Simulation summary

Compound, Space group, System, Method, Remark, A_iso(¹¹⁵In) [MHz], b(¹¹⁵In) (A∥ = a + 2b) [MHz]
β-Ga2O3, C2/m, "Be on Ga's site next to In on Ga's site, charge 0, spin 1/2, on the Ga site with 4 O at a mean 1.84 Å and the Ga site with 6 O at a mean 2.00 Å, about C1 symmetry, nucleus: In with 6 O at 2.06 to 2.22 Å, part of the defect, 2.22 Å from the atom with the most spin", PBEsol on HSE06 geometries, the isotropic part lacks core polarization, -85.3, -2.23
zinc blende InP, F4̄3m, "O replacing P paired with Si replacing In (OP–SiIn), charge +1, spin 1/2, about Cs symmetry, nucleus: In with 4 P at 2.55 to 2.59 Å, 4.19 Å from the atom with the most spin, mean of 2 alike", DD-PBE0 on HSE06 geometries, this charge is never the stable one; the isotropic part lacks core polarization, 64.0, 2.69
bixbyite In₂O₃, Ia3̄, "N replacing O paired with Zn replacing In (NO–ZnIn), charge +2, spin 1, on the In site with 6 O at a mean 2.19 Å, about C1 symmetry, nucleus: In with 5 O at 2.09 to 2.18 Å, 2.68 Å from the atom with the most spin", DD-PBE0 on HSE06 geometries, the isotropic part lacks core polarization, -19.6, 4.66
hexagonal GaN, -, "Cd replacing Ga paired with In replacing Ga (CdGa–InGa), charge 0, spin 1/2, about Cs symmetry, nucleus: In with 4 N at 2.10 to 2.11 Å, part of the defect, 5.15 Å from the atom with the most spin", HSE06, the isotropic part lacks core polarization, -74.2, 5.38